formula	system	theory	remark	log10 of the backward rate constant in s⁻¹ (300 °C, per site at unit coverages)
O3(ads) → O2(ads) + O(ads) on Rh(111) at an O precoverage of 9.9 nm⁻²	lateral cell area: 1.01 nm²	harmonic transition-state theory on optB88-vdW//rev-vdW-DF2	the same calculation in rev-vdW-DF2 missed its lab check on clean surfaces' barriers; the layer rearranges into a higher form than its reference, and a lower one may exist; the saddle has no imaginary mode on a rigid slab; the search may have missed a lower arrangement of the layer	-0.9
the reaction Mo(PhMe)2* + O* → Mo(PhMe)* + cyclo[C(CH3)(O)CHCHCHCHCH]* on Mo(110)	-	harmonic transition-state theory on rev-vdW-DF2	this method missed its lab check on barriers; an adsorbate's ring lies on the surface, and has nearly left its metal; the path may rise further; only an estimate, as no saddle converged	-10.9